Calculated properties

At the r2SCAN level, cubic La<sub>6</sub>Pd<sub>16</sub>Al<sub>7</sub> (space group Fm-3m) shows an average volume per atom of 18.6 Å³/atom.